First-principles data

Crystal & Symmetry & Case & Functional & Remark & Result \\
\hline
Pd8Cu3 & C2/m & (100) surface, 8.3 Å film & OFR2 & - & work function φ 4.9 eV \\
WTaS$_2$Se$_2$ & R3m & Br incorporated on the Se sublattice (next to 3 W), 1 in every 8 substituted & PET-MAD-S 1.6 (machine-learned potential) & doubtful: it includes the strain energy of another functional's geometry & energy of substitution 0.9 eV \\
Pd$_3$Rh(100) surface & I4/mmm & film thickness 3.9 Å & DFT-LDA & doubtful: it includes the strain energy of another functional's geometry & surface energy per unit area 2.4 J/m^2 \\
HgCr$_2$Se$_4$ (mercury chromium selenide) & I4$_1$/amd & Au incorporated on the Hg sublattice, 1 in every 4 substituted & r2SCAN meta-GGA & - & energy of substitution 0.7 eV \\
gamma-lithium iron(III) oxide & - & - & r2SCAN meta-GGA & - & calculated bandgap energy 0.0 eV \\
Ni6Zn2N & P4/mmm & Hg substituting for Zn, 1 in 8 & HSE06 hybrid DFT & - & mean density of states in a window of roughly ±0.4 eV centred on E$_F$ 0.414 states/eV per atom \\
GaAuZr & Pnma & Zn incorporated on the Ga sublattice, 1 in every 8 substituted & r2SCAN meta-GGA & doubtful: the cells may differ in a second way, such as a distortion that only some of them made, so their differences needn't come from the stated change & length of lattice vector a 6.544 Å; unit-cell edge length b 4.385 Å; unit-cell edge length c 7.624 Å; average distance from the dopant site to its 9 nearest neighbors 2.835 Å; volumetric strain based on volume per atom 1.141 % \\
orthorhombic Pt$_3$Si(100) surface & - & film thickness 13.8 Å & HSEsol & doubtful: it includes the strain energy of another functional's geometry & surface energy per unit area 2.0 J/m^2 \\